First-principles data

[harmonic transition-state theory on rev-vdW-DF2] the reaction CH3CH2C(C)O* + O* → CH3CHC(C)O* + OH* on Ru(10-15) (remark: this method missed its lab check on barriers): log10 k_fwd (s⁻¹ per site, unit coverages) at 200 °C = -0.2, log10 k_fwd (s⁻¹ per site, unit coverages) at 300 °C = 2.1, log10 k_fwd (s⁻¹ per site, unit coverages) at 400 °C = 3.7, log10 of the backward rate constant in site⁻¹ s⁻¹ at 300 °C and unit coverages = 2.1